Simulation summary

Formula & Space group & Case & Method & Result & observed \\
\hline
orthorhombic ZrNbMoN5 & Cmc21, #36 & - & DFT (r2SCAN) & formation energy per atom -0.96 eV/atom & - \\
cubic magnesium orthogermanate & Fd-3m, #227 & - & DFT (r2SCAN) & K0 177 GPa & bulk modulus = 179 GPa (spinel, single crystal, 298 K, adiabatic) \\
CuCrF8 & Cmcm & - & r2SCAN+U+rVV10 & density ρ 3.51 g/cm³ & - \\
monoclinic Ni2FeO3 & C2/c, #15 & - & r2SCAN+U & total magnetic moment per atom 0.00 μB per atom & - \\
cubic Cu8Si & Fm-3m, #225 & - & DFT (r2SCAN) & total magnetic moment per atom 0.00 μB per atom & - \\
monoclinic Ho4Ga2AlSi2 & Cm, #8 & - & DFT (r2SCAN) & V/N 21.3 Å³ per atom & - \\
triclinic CoPd5Si2 & P-1, #2 & (0 1 -1) face & DFT (r2SCAN) & work function Φ 4.63 eV & - \\
monoclinic Ca3YTiNb3O12 & Pc, #7 & - & DFT (r2SCAN) & K0 180 GPa & - \\
rhombohedral Ti4FeNi3Pb3Bi & R3m, #160 & - & DFT (r2SCAN) & V/N 18.3 Å³ per atom & - \\
K4CdO3 & Imm2 & - & hybrid DFT (HSE06) & computed direct band gap 2.68 eV; bandgap calculated with spin–orbit coupling (SOC) 2.61 eV & - \\
triclinic LiMg8Zn4Ta7N20 & P1, #1 & - & DFT (r2SCAN) & formation energy per atom -1.06 eV/atom & - \\
trigonal YVCo3 & P3m1, #156 & - & DFT (r2SCAN) & formation energy per atom -0.02 eV/atom & - \\